{"compound": "silver phosphide AgP2", "space_group": "P2_1/c", "method": "HSEsol", "calculated direct band gap [eV]": 1.32, "D_calc [g cm⁻³]": 5.12, "energy relative to competing phases [meV/atom]": -10, "experiment": "density 5.01 g/cm³"}
{"compound": "sodium manganese phosphide NaMnP", "space_group": "P4/nmm", "method": "DFT-r2SCAN", "compression modulus [GPa]": 46}
{"compound": "europium nickel silicide EuNiSi", "space_group": "I4_1md", "method": "DFT-r2SCAN", "largest atomic magnetic moment [Bohr magnetons]": 6.66, "magnetisation μ0M [T]": 0.00, "Fermi-level spin polarization magnitude [%]": 0.0, "energy advantage of parallel spin alignment over the best alternative arrangement [meV per magnetic atom]": -9}
{"compound": "manganese chloride MnCl3", "space_group": "C2/m", "system": "double counting: following, kelvin: 600", "method": "PBEsol+DMFT at 600 K", "relative spectral weight of the magnetic ions at the poorer edge of that gap [%]": 44}
{"compound": "HoAlS3", "space_group": "R32", "method": "r2SCAN+rVV10", "formation energy from the elements [eV atom⁻¹]": -1.7}
{"compound": "technetium oxide TcO2", "space_group": "P2_1/c", "method": "DFT-r2SCAN", "average volume per atom [A^3/atom]": 11}
{"compound": "sodium ruthenium phosphide NaRuP3", "space_group": "P2_13", "method": "r2SCAN+rVV10", "net magnetic moment μ [μ_B/atom]": 0.0}
{"compound": "cesium gold antimonide Cs3Au3Sb2", "space_group": "R-3m", "method": "r2SCAN+rVV10", "D_calc [g cm⁻³]": 7.13, "cohesive energy of the solid [eV atom⁻¹]": 2.97}
{"compound": "AsGaGe2", "space_group": "R3m", "method": "r2SCAN+rVV10", "calculated band gap Eg [eV]": 0.6}
{"compound": "sodium yttrium telluride NaYTe2", "space_group": "Fd-3m", "method": "DFT-PBE", "average volume per atom [A^3/atom]": 32}
{"compound": "AgBr3FK2", "space_group": "Amm2", "method": "r2SCAN+rVV10", "formation energy from the elements [eV atom⁻¹]": -1.5}
{"compound": "TlAlTe2", "space_group": "P21/c", "method": "r2SCAN+rVV10", "average volume per atom [A^3/atom]": 33}
{"compound": "Cl6CsSb", "space_group": "R-3", "method": "DFT-PBE", "formation energy from the elements [eV atom⁻¹]": -1.1}
{"compound": "KAgSe", "space_group": "Pnma", "method": "r2SCAN+rVV10", "D_calc [g cm⁻³]": 5.14, "cohesive energy of the solid [eV atom⁻¹]": 3.05, "experiment": "KAgSe (PbFCl type, P4/nmm): density 4.84 g/cm³ (X-ray density, X-ray diffraction)"}
{"compound": "palladium chromium oxide PdCrO4", "space_group": "Imma", "method": "DFT-r2SCAN", "formation energy from the elements [eV atom⁻¹]": -1.3}
{"compound": "KErO2", "space_group": "R-3m", "method": "DFT-r2SCAN", "remark": "4f moments left out", "net magnetic moment μ [μ_B/atom]": 0.0}
{"compound": "potassium zinc phosphide KZnP", "space_group": "P2_13", "method": "DFT-r2SCAN", "formation energy from the elements [eV atom⁻¹]": -0.5}
{"compound": "CoFe2O2F4", "space_group": "P21", "method": "r2SCAN+U", "D_calc [g cm⁻³]": 4.56, "energy relative to competing phases [meV/atom]": 19}
{"compound": "CsBaLuI6", "space_group": "P312", "method": "DFT-PBE", "D_calc [g cm⁻³]": 3.87, "cohesive energy of the solid [eV atom⁻¹]": 3.19}
{"compound": "thallium manganese sulfide Tl4MnS3", "space_group": "P-3m1", "method": "DFT-r2SCAN", "net magnetic moment μ [μ_B/atom]": 0.0}
{"compound": "BaBeH4O4", "space_group": "P4bm", "method": "r2SCAN+rVV10", "D_calc [g cm⁻³]": 3.70, "energy relative to competing phases [meV/atom]": 29, "cohesive energy of the solid [eV atom⁻¹]": 4.59}
{"compound": "Cl2MoO", "space_group": "C2/m", "method": "r2SCAN+rVV10", "remark": "the magnetic order is undecided", "net magnetic moment μ [μ_B/atom]": 0.0}
{"compound": "BeB4", "space_group": "Fmm2", "method": "DFT-PBE", "average volume per atom [A^3/atom]": 7}
{"compound": "rubidium vanadium tungsten bromide RbVWBr6", "space_group": "P2_1/m", "method": "r2SCAN+U+rVV10", "largest atomic magnetic moment [Bohr magnetons]": 2.50, "magnetisation μ0M [T]": 0.00, "energy advantage of parallel spin alignment over the best alternative arrangement [meV per magnetic atom]": -124}